DFT results

Within revTPSS, Si substituting for Ga (site 2 of 2) in GaB2As3 (P3m1) (25% Si) is found to have an electronic density of states near the Fermi level (within about 0.4 eV) of 0.184 states/eV per atom. Cu substituting for Ni in NiZnAl4 (I422) (1 in 4) was studied in PBEsol, where its electronic density of states near the Fermi level (within about 0.4 eV) equals 0.354 states/eV per atom. TiTaAl4 (Amm2) was studied in SCAN, where its electronic density of states near the Fermi level (within about 0.4 eV) equals 0.406 states/eV per atom. Within LDA, AsCaFe₂P (I4mm) is found to have an electronic density of states near the Fermi level (within about 0.4 eV) of 0.552 states/eV per atom. Within r²SCAN, V_Pt⁰ (10-fold site) in NbPt₂Si₃ (Pmc2₁) (supercell of 24 atoms) is found to have an electronic density of states near the Fermi level (within about 0.4 eV) of 0.341 states/eV per atom. Within PBEsol, As substituting for Si (10-fold site) in RuPdSi4 (R-3m) (25% As) is found to have an electronic density of states near the Fermi level (within about 0.4 eV) of 0.367 states/eV per atom. face-centered cubic Pt was studied in LAK (remark: doubtful), where its electronic density of states near the Fermi level (within about 0.4 eV) equals 1.513 states/eV per atom. Within revPBE, Si_W⁰ in tetragonal Si₂W (supercell of 27 atoms) is found to have an electronic density of states near the Fermi level (within about 0.4 eV) of 0.223 states/eV per atom. Ta_Nb in C₂NbSi (P3m1) (on 1 of 9 sublattice sites) was studied in PBEsol, where its electronic density of states near the Fermi level (within about 0.4 eV) equals 0.447 states/eV per atom. Within PBEsol, Ag_Ni in CoNiSn₄ (P4/mmm) (on 1 of 4 sublattice sites) is found to have an electronic density of states near the Fermi level (within about 0.4 eV) of 0.450 states/eV per atom. Within optB88-vdW, IrNi3GeSi3 (Pm) is found to have an electronic density of states near the Fermi level (within about 0.4 eV) of 0.287 states/eV per atom. Sr3CdGe4Si (Cm) was studied in PBEsol, where its electronic density of states near the Fermi level (within about 0.4 eV) equals 0.263 states/eV per atom. AuSn₂ (Fm3̄m) was studied in PBEsol, where its electronic density of states near the Fermi level (within about 0.4 eV) equals 0.491 states/eV per atom. Within LDA, V_Pt⁰ (site 3 of 3) in Pt₃SSe₅ (P3m1) (supercell of 36 atoms) is found to have an electronic density of states near the Fermi level (within about 0.4 eV) of 0.354 states/eV per atom. A neutral Au-on-Mg antisite in B2 MgAu (Pm-3m) (32-atom cell) was studied in revPBE, where its electronic density of states near the Fermi level (within about 0.4 eV) equals 0.299 states/eV per atom. Within PBE, Bi₂Br₃GaLa (P4/mmm) is found to have an electronic density of states near the Fermi level (within about 0.4 eV) of 0.501 states/eV per atom. Pd2Cd3HgAl2 (Pm) was studied in r²SCAN, where its electronic density of states near the Fermi level (within about 0.4 eV) equals 0.308 states/eV per atom. V_Na⁰ in Cd₃Na (Fm3̄m) (supercell of 32 atoms) was studied in PBE, where its electronic density of states near the Fermi level (within about 0.4 eV) equals 0.328 states/eV per atom. Within PBEsol, Au_Ag (site 3 of 5) in Ag₅CuSn₂ (Pm) (with 10% gold) is found to have an electronic density of states near the Fermi level (within about 0.4 eV) of 0.251 states/eV per atom. C₃Ta₂Ti (Immm) was studied in vdW-DF, where its electronic density of states near the Fermi level (within about 0.4 eV) equals 0.307 states/eV per atom. Within PBEsol, AgSe₂Sn (R3̄m) is found to have an electronic density of states near the Fermi level (within about 0.4 eV) of 0.283 states/eV per atom. Within PBEsol, Co₂Mo₂Ni (I4/mmm) is found to have an electronic density of states near the Fermi level (within about 0.4 eV) of 1.182 states/eV per atom, a spin polarization near the Fermi level of -45.46 % and a largest local magnetic moment (spin contribution) of 1.073 Bohr magnetons. α-B₂Mo was studied in rSCAN, where its electronic density of states near the Fermi level (within about 0.4 eV) equals 0.465 states/eV per atom. Within r²SCAN, Au₅CoSn₆ (P3̄m1) is found to have an electronic density of states near the Fermi level (within about 0.4 eV) of 0.410 states/eV per atom. Within revTPSS, V_Al⁰ in AlTi (P6̄m2) (supercell of 36 atoms) is found to have an electronic density of states near the Fermi level (within about 0.4 eV) of 1.079 states/eV per atom. V_Ti⁰ (site 2 of 4) in N₄Ti₇Zr (Amm2) (supercell of 24 atoms) was studied in PBEsol, where its electronic density of states near the Fermi level (within about 0.4 eV) equals 0.637 states/eV per atom. Within PBE, NbO (Pm3̄m) is found to have an electronic density of states near the Fermi level (within about 0.4 eV) of 0.390 states/eV per atom. Nb₂SSe₇Ta₂ (Cm) was studied in PBEsol, where its electronic density of states near the Fermi level (within about 0.4 eV) equals 0.492 states/eV per atom. Within LDA, Ca2TiRuO6 (P4/mmm) is found to have an electronic density of states near the Fermi level (within about 0.4 eV) of 0.322 states/eV per atom, a shear modulus (VRH average) of 94.81 GPa, an E_VRH of 248.0 GPa, an elastic stiffness c11 of 326.5 GPa, an elastic stiffness c12 of 185.3 GPa and an elastic stiffness c13 of 118.2 GPa. Within PBEsol, HgRu₂Si (P4/mmm) is found to have an electronic density of states near the Fermi level (within about 0.4 eV) of 0.871 states/eV per atom. D022 Al₃V was studied in LDA, where its electronic density of states near the Fermi level (within about 0.4 eV) equals 0.311 states/eV per atom. Within PBE, Na_Pb⁰ in HgLi₄Na₂Pb (P4/mmm) (supercell of 32 atoms) is found to have an electronic density of states near the Fermi level (within about 0.4 eV) of 0.378 states/eV per atom.